formula & case & method & remark & result \\
\hline
amorphous InGaZnO_x (In/Ga/Zn molar ratio 5/1/3) & O atom (bonded to 2 In and 2 Zn; 3.51 Å from the defect) at an O vacancy (charge 0; the missing O was bonded to 3 In and 1 Zn; nearest metals In at 1.7 Å, In at 1.9 Å, Zn at 2.2 Å, In at 2.7 Å and In at 3.5 Å) & r2SCAN & not checked against measurements; a learned potential made the glass; with the core hole its sign may differ & initial-state chemical shift of the O 1s binding energy from its mean in the defect-free film 0.43 eV; O 1s binding energy shift in the initial-state approximation, relative to the same atom without the defect 0.18 eV \\
am-InGaZnO$_4$ & O atom (bonded to 3 In and 1 Zn; 3.49 Å from the defect) at interstitial H (charge -1; as a hydroxyl; nearest metals In at 2.6 Å, Zn at 2.6 Å, Ga at 2.7 Å, Ga at 2.8 Å and In at 3.0 Å) & r2SCAN & not checked against measurements; a learned potential made the glass; metals trap two of the electrons, and in HSE06 such forms are almost never as stable as charge +1; includes a lasting rearrangement of the glass; without the cell's charged background, about 0.2 eV higher per unit of positive charge; with the core hole its sign may differ & initial-state chemical shift of the O 1s binding energy from its mean in the defect-free film -0.27 eV; O 1s binding energy shift in the initial-state approximation, relative to the same atom without the defect -0.14 eV \\
amorphous In-Ga mixed oxide with a molar In-to-Ga ratio of 3:1 & O atom (bonded to 3 In; 3.89 Å from the defect) at interstitial H (charge -1; as a hydroxyl; nearest metals In at 2.5 Å, In at 2.7 Å, In at 2.7 Å, In at 2.7 Å and In at 2.8 Å) & r2SCAN & not checked against measurements; a learned potential made the glass; it may ionize in a larger cell; metals trap two of the electrons, and in HSE06 such forms are almost never as stable as charge +1; without the cell's charged background, about 0.2 eV higher per unit of positive charge; with the core hole its sign may differ & initial-state chemical shift of the O 1s binding energy from its mean in the defect-free film -0.07 eV; O 1s binding energy shift in the initial-state approximation, relative to the same atom without the defect 0.04 eV \\
amorphous InGaZnO_x (In/Ga/Zn molar ratio 1/1/2) & O atom (bonded to 2 In and 2 Zn; 3.21 Å from the defect) at an O vacancy holding two H (charge 0; as two H on metals; the missing O was bonded to 2 In and 2 Zn; nearest metals Zn at 1.8 Å, In at 2.2 Å, In at 2.4 Å, Zn at 3.0 Å and Ga at 3.4 Å) & r2SCAN & not checked against measurements; a learned potential made the glass; with the core hole its sign may differ & initial-state chemical shift of the O 1s binding energy from its mean in the defect-free film 0.07 eV; O 1s binding energy shift in the initial-state approximation, relative to the same atom without the defect 0.00 eV \\
amorphous InGaZnO_x (In/Ga/Zn molar ratio 1/2/1) & O atom (neighbours Ga at 1.80 Å (which has 4 O), In at 2.05 Å (6 O), In at 2.26 Å (5 O)), defect-free, quenched sample 4 & r2SCAN & not checked against measurements; a learned potential made the glass & initial-state chemical shift of the O 1s binding energy from its mean in the defect-free film -0.48 eV \\
amorphous In-Ga-Zn oxide (In:Ga:Zn = 1:3:2) & O atom (bonded to 1 In and 2 Ga; 2.45 Å from the defect) at an O vacancy (charge +2; the missing O was bonded to 2 In and 1 Ga; nearest metals Ga at 2.0 Å, Ga at 2.4 Å, In at 2.4 Å, In at 3.0 Å and Ga at 3.0 Å) & r2SCAN & not checked against measurements; a learned potential made the glass; includes a lasting rearrangement of the glass; without the cell's charged background, about 0.2 eV higher per unit of positive charge; with the core hole its sign may differ & initial-state chemical shift of the O 1s binding energy from its mean in the defect-free film 0.50 eV; O 1s binding energy shift in the initial-state approximation, relative to the same atom without the defect 0.45 eV \\
amorphous InGaZnO_x (In/Ga/Zn molar ratio 4/1/1) & O atom (bonded to 2 In and 2 Ga; 2.84 Å from the defect) at an O vacancy (charge +2; the missing O was bonded to 2 In and 1 Ga; nearest metals In at 2.1 Å, In at 2.2 Å, Ga at 2.2 Å, In at 3.2 Å and In at 3.9 Å) & r2SCAN & not checked against measurements; a learned potential made the glass; without the cell's charged background, about 0.2 eV higher per unit of positive charge; with the core hole its sign may differ & initial-state chemical shift of the O 1s binding energy from its mean in the defect-free film 0.45 eV; O 1s binding energy shift in the initial-state approximation, relative to the same atom without the defect 0.52 eV \\
amorphous In-Ga-Zn oxide (In:Ga:Zn = 2:2:1) & O atom (neighbours In at 2.06 Å (which has 5 O), In at 2.07 Å (5 O), In at 2.09 Å (5 O); 2.73 Å from the defect) at interstitial H (charge -1; as H on metal; nearest metals Zn at 1.6 Å, In at 2.3 Å, In at 2.6 Å, Ga at 3.4 Å and In at 3.6 Å) & r2SCAN & not checked against measurements; a learned potential made the glass; usually not the lowest form at this charge; without the cell's charged background, about 0.2 eV higher per unit of positive charge; with the core hole its sign may differ & initial-state chemical shift of the O 1s binding energy from its mean in the defect-free film -0.05 eV; O 1s binding energy shift in the initial-state approximation, relative to the same atom without the defect -0.31 eV \\
amorphous In-Ga-Zn oxide (In:Ga:Zn = 1:1:4) & O atom (neighbours Zn at 1.90 Å (which has 4 O), Zn at 1.97 Å (4 O), Zn at 1.98 Å (3 O), Zn at 1.99 Å (5 O); 3.06 Å from the defect) at an O vacancy holding one H (charge +1; as H on metal; the missing O was bonded to 4 Zn; nearest metals Zn at 2.0 Å, Zn at 2.0 Å, Zn at 2.0 Å, Zn at 3.0 Å and Zn at 3.4 Å) & r2SCAN & not checked against measurements; a learned potential made the glass; without the cell's charged background, about 0.2 eV higher per unit of positive charge; with the core hole its sign may differ & initial-state chemical shift of the O 1s binding energy from its mean in the defect-free film 0.47 eV; O 1s binding energy shift in the initial-state approximation, relative to the same atom without the defect 0.46 eV \\
amorphous InGaZnO_x (In/Ga/Zn molar ratio 3/1/2) & O atom (bonded to 2 In, 1 Ga and 1 Zn; 3.48 Å from the defect) at an O vacancy (charge 0; the missing O was bonded to 1 In, 1 Ga and 2 Zn; nearest metals Ga at 1.8 Å, Zn at 1.9 Å, Zn at 2.4 Å, In at 2.5 Å and In at 3.4 Å) & r2SCAN & not checked against measurements; a learned potential made the glass; with the core hole its sign may differ & initial-state chemical shift of the O 1s binding energy from its mean in the defect-free film 0.37 eV; O 1s binding energy shift in the initial-state approximation, relative to the same atom without the defect -0.09 eV \\
amorphous InGaZnO_x (In/Ga/Zn molar ratio 4/2/3) & O atom (bonded to 2 In, 1 Ga and 1 Zn; 2.70 Å from the defect) at interstitial H (charge -1; as H on metal; nearest metals In at 2.0 Å, In at 2.0 Å, In at 2.3 Å, Zn at 3.0 Å and Zn at 3.0 Å) & r2SCAN & not checked against measurements; a learned potential made the glass; usually not the lowest form at this charge; includes a lasting rearrangement of the glass; without the cell's charged background, about 0.2 eV higher per unit of positive charge; with the core hole its sign may differ & initial-state chemical shift of the O 1s binding energy from its mean in the defect-free film 0.15 eV; O 1s binding energy shift in the initial-state approximation, relative to the same atom without the defect -0.04 eV \\
amorphous InGaZnO_x (In/Ga/Zn molar ratio 3/1/1) & O atom (bonded to 4 In; 3.52 Å from the defect) at interstitial H (charge -1; as a hydroxyl; nearest metals In at 2.7 Å, In at 2.7 Å, In at 3.0 Å, In at 3.3 Å and In at 3.5 Å) & r2SCAN & not checked against measurements; a learned potential made the glass; it may ionize in a larger cell; metals trap two of the electrons, and in HSE06 such forms are almost never as stable as charge +1; without the cell's charged background, about 0.2 eV higher per unit of positive charge; with the core hole its sign may differ & initial-state chemical shift of the O 1s binding energy from its mean in the defect-free film -0.17 eV; O 1s binding energy shift in the initial-state approximation, relative to the same atom without the defect 0.09 eV \\
amorphous Ga-Zn mixed oxide with a molar Ga-to-Zn ratio of 1:1 & O atom (bonded to 2 Ga and 1 Zn; 3.28 Å from the defect) at interstitial H (charge +1; as a hydroxyl; nearest metals Ga at 2.4 Å, Ga at 2.4 Å, Ga at 2.9 Å, Ga at 3.1 Å and Ga at 3.7 Å) & r2SCAN & not checked against measurements; a learned potential made the glass; without the cell's charged background, about 0.2 eV higher per unit of positive charge; with the core hole its sign may differ & initial-state chemical shift of the O 1s binding energy from its mean in the defect-free film -0.03 eV; O 1s binding energy shift in the initial-state approximation, relative to the same atom without the defect -0.08 eV \\
amorphous In-Zn oxide (In:Zn = 1:1) & O atom (neighbours In at 2.03 Å (which has 5 O), In at 2.07 Å (6 O), In at 2.14 Å (6 O); 3.11 Å from the defect) at an O vacancy holding one H (charge +1; as H on metal; the missing O was bonded to 3 In and 1 Zn; nearest metals In at 2.0 Å, In at 2.3 Å, In at 2.5 Å, Zn at 2.6 Å and Zn at 2.6 Å) & r2SCAN & not checked against measurements; a learned potential made the glass; without the cell's charged background, about 0.2 eV higher per unit of positive charge; with the core hole its sign may differ & initial-state chemical shift of the O 1s binding energy from its mean in the defect-free film -0.34 eV; O 1s binding energy shift in the initial-state approximation, relative to the same atom without the defect -0.46 eV \\
amorphous In-Zn mixed oxide with a molar In-to-Zn ratio of 1:3 & O atom (bonded to 2 In and 2 Zn; 2.82 Å from the defect) at an O vacancy (charge +2; the missing O was bonded to 2 In and 2 Zn; nearest metals Zn at 1.8 Å, Zn at 2.4 Å, In at 2.6 Å, Zn at 2.6 Å and In at 2.7 Å) & r2SCAN & not checked against measurements; a learned potential made the glass; without the cell's charged background, about 0.2 eV higher per unit of positive charge; with the core hole its sign may differ & initial-state chemical shift of the O 1s binding energy from its mean in the defect-free film -0.39 eV; O 1s binding energy shift in the initial-state approximation, relative to the same atom without the defect 0.22 eV \\
amorphous Ga-Zn oxide (Ga:Zn = 1:2) & O atom (bonded to 4 Zn; 3.13 Å from the defect) at an O vacancy holding one H (charge +1; as H on metal; the missing O was bonded to 2 Ga and 1 Zn; nearest metals Ga at 1.8 Å, Zn at 1.9 Å, Zn at 2.5 Å, Ga at 3.2 Å and Zn at 3.6 Å) & r2SCAN & not checked against measurements; a learned potential made the glass; includes a lasting rearrangement of the glass; without the cell's charged background, about 0.2 eV higher per unit of positive charge; with the core hole its sign may differ & initial-state chemical shift of the O 1s binding energy from its mean in the defect-free film 0.28 eV; O 1s binding energy shift in the initial-state approximation, relative to the same atom without the defect 0.19 eV \\
amorphous In-Ga-Zn oxide (In:Ga:Zn = 1:3:6) & O atom (bonded to 2 In and 1 Zn; to 1 In and 2 Zn without the defect; 1.62 Å from the defect) at interstitial H (charge -1; as a hydroxyl; nearest metals Zn at 2.4 Å, Zn at 2.7 Å, In at 2.7 Å, In at 2.7 Å and In at 2.8 Å) & r2SCAN & not checked against measurements; a learned potential made the glass; metals trap two of the electrons, and in HSE06 such forms are almost never as stable as charge +1; includes a lasting rearrangement of the glass; without the cell's charged background, about 0.2 eV higher per unit of positive charge; with the core hole its sign may differ & initial-state chemical shift of the O 1s binding energy from its mean in the defect-free film -0.07 eV; O 1s binding energy shift in the initial-state approximation, relative to the same atom without the defect 0.49 eV \\
amorphous In-Ga-Zn oxide (In:Ga:Zn = 2:1:2) & O atom (bonded to 3 In; 2.96 Å from the defect) at an O vacancy holding two H (charge 0; as two H on metals; the missing O was bonded to 3 In and 1 Ga; nearest metals Ga at 1.9 Å, In at 2.3 Å, In at 2.6 Å, In at 2.6 Å and Ga at 3.3 Å) & r2SCAN & not checked against measurements; a learned potential made the glass; with the core hole its sign may differ & initial-state chemical shift of the O 1s binding energy from its mean in the defect-free film -0.10 eV; O 1s binding energy shift in the initial-state approximation, relative to the same atom without the defect 0.05 eV \\
amorphous InGaZnO_x (In/Ga/Zn molar ratio 2/1/1) & O atom (bonded to 2 In and 1 Ga; to 3 In and 1 Ga without the defect; 3.40 Å from the defect) at an O vacancy holding two H (charge +2; as one H on metal and a hydroxyl; the missing O was bonded to 2 Ga and 1 Zn; nearest metals Ga at 1.8 Å, Ga at 1.9 Å, Zn at 2.1 Å, Ga at 2.5 Å and Ga at 3.7 Å) & r2SCAN & not checked against measurements; a learned potential made the glass; without the cell's charged background, about 0.2 eV higher per unit of positive charge; with the core hole its sign may differ & initial-state chemical shift of the O 1s binding energy from its mean in the defect-free film 0.48 eV; O 1s binding energy shift in the initial-state approximation, relative to the same atom without the defect 0.30 eV \\
am-In$_2$O$_3$ & O atom (bonded to 4 In; 3.80 Å from the defect) at interstitial H (charge +1; as a hydroxyl; nearest metals In at 2.6 Å, In at 2.8 Å, In at 2.9 Å, In at 3.2 Å and In at 3.3 Å) & r2SCAN & not checked against measurements; a learned potential made the glass; without the cell's charged background, about 0.2 eV higher per unit of positive charge; with the core hole its sign may differ & initial-state chemical shift of the O 1s binding energy from its mean in the defect-free film 0.21 eV; O 1s binding energy shift in the initial-state approximation, relative to the same atom without the defect -0.02 eV \\
amorphous InGaZnO_x (In/Ga/Zn molar ratio 2/1/3) & O atom (bonded to 2 In, 1 Ga and 1 Zn; 3.31 Å from the defect) at an O vacancy holding one H (charge +1; as H on metal; the missing O was bonded to 2 In and 1 Zn; nearest metals Zn at 1.8 Å, In at 2.0 Å, In at 2.3 Å, In at 3.3 Å and Zn at 3.5 Å) & r2SCAN & not checked against measurements; a learned potential made the glass; without the cell's charged background, about 0.2 eV higher per unit of positive charge; with the core hole its sign may differ & initial-state chemical shift of the O 1s binding energy from its mean in the defect-free film 0.35 eV; O 1s binding energy shift in the initial-state approximation, relative to the same atom without the defect 0.05 eV \\
amorphous Ga-Zn mixed oxide with a molar Ga-to-Zn ratio of 2:1 & O atom (bonded to 2 Ga and 1 Zn; 3.08 Å from the defect) at an O vacancy holding one H (charge +1; as H on metal; the missing O was bonded to 3 Ga; nearest metals Ga at 1.8 Å, Ga at 2.0 Å, Ga at 2.3 Å, Zn at 3.2 Å and Ga at 3.3 Å) & r2SCAN & not checked against measurements; a learned potential made the glass; without the cell's charged background, about 0.2 eV higher per unit of positive charge; with the core hole its sign may differ & initial-state chemical shift of the O 1s binding energy from its mean in the defect-free film 0.17 eV; O 1s binding energy shift in the initial-state approximation, relative to the same atom without the defect -0.01 eV \\
amorphous Ga2O3 & O atom (bonded to 3 Ga; 2.60 Å from the defect) at an O vacancy holding one H (charge +1; as H on metal; the missing O was bonded to 3 Ga; nearest metals Ga at 1.7 Å, Ga at 2.0 Å, Ga at 2.0 Å, Ga at 2.9 Å and Ga at 3.1 Å) & r2SCAN & not checked against measurements; a learned potential made the glass; without the cell's charged background, about 0.2 eV higher per unit of positive charge; with the core hole its sign may differ & initial-state chemical shift of the O 1s binding energy from its mean in the defect-free film 0.52 eV; O 1s binding energy shift in the initial-state approximation, relative to the same atom without the defect 0.47 eV \\
amorphous In-Ga mixed oxide with a molar In-to-Ga ratio of 1:2 & O atom (bonded to 1 In and 2 Ga; 3.06 Å from the defect) at an O vacancy (charge +2; the missing O was bonded to 1 In and 2 Ga; nearest metals Ga at 2.1 Å, In at 2.1 Å, Ga at 2.2 Å, Ga at 2.6 Å and Ga at 3.4 Å) & r2SCAN & not checked against measurements; a learned potential made the glass; includes a lasting rearrangement of the glass; without the cell's charged background, about 0.2 eV higher per unit of positive charge; with the core hole its sign may differ & initial-state chemical shift of the O 1s binding energy from its mean in the defect-free film 0.06 eV; O 1s binding energy shift in the initial-state approximation, relative to the same atom without the defect -0.03 eV \\
amorphous In-Zn mixed oxide with a molar In-to-Zn ratio of 1:2 & O atom (bonded to 1 In and 3 Zn; 3.67 Å from the defect) at an O vacancy (charge +2; the missing O was bonded to 3 In and 2 Zn; nearest metals Zn at 2.2 Å, In at 2.4 Å, In at 2.4 Å, Zn at 2.4 Å and In at 2.6 Å) & r2SCAN & not checked against measurements; a learned potential made the glass; without the cell's charged background, about 0.2 eV higher per unit of positive charge; with the core hole its sign may differ & initial-state chemical shift of the O 1s binding energy from its mean in the defect-free film -0.06 eV; O 1s binding energy shift in the initial-state approximation, relative to the same atom without the defect 0.10 eV \\
amorphous InGaZnO_x (In/Ga/Zn molar ratio 10/1/1) & O atom (neighbours Ga at 1.86 Å (which has 4 O), In at 2.15 Å (6 O), In at 2.20 Å (6 O), In at 2.32 Å (7 O)), defect-free, quenched sample 1 & r2SCAN & not checked against measurements; a learned potential made the glass & initial-state chemical shift of the O 1s binding energy from its mean in the defect-free film -0.31 eV \\